Computed values

formula & case & theory & remark & result \\
\hline
Ge-doped t-ZrO₂ (P42/nmc) with 3.12% cation substitution and 1.56% of O sites vacant, the vacancies left uncompensated & cell and ions relaxed to zero stress, single Zr₃₁GeO₆₃ SQS cell & HSE06 & not checked against measurements & mean optical permittivity 4.78 \\
the aqueous cleavage of the Si-H bond of Si(OH)-H on an edge of a ten-atom cage cut from silicon and capped with H, as on a (100) face (a cluster model of silicon) by water & 3 further explicit waters, in pure water, associative path & ωB97M-V/SMD//B3LYP-D4 & this method missed its lab check & gas-phase electronic part of the Gibbs energy barrier at 25 °C 80.9 kJ/mol; continuum solvation part of the Gibbs energy barrier at 25 °C -20.4 kJ/mol; zero-point part of the Gibbs energy barrier at 25 °C -3.9 kJ/mol; thermal enthalpy part of the Gibbs energy barrier at 25 °C -3.2 kJ/mol; entropic (-TΔS) part of the Gibbs energy barrier at 25 °C 53.3 kJ/mol \\